First-principles data

Cs3SbBr7 (P4/mbm) by r2SCAN+rVV10 → theoretical bandgap energy 0.21 eV
Li4PbPtO6 (C2) by r2SCAN meta-GGA → average Bader charge of Li 0.91 e, average Bader charge of Pb 2.02 e, average Bader charge of Pt 1.53 e, average Bader charge of O -1.20 e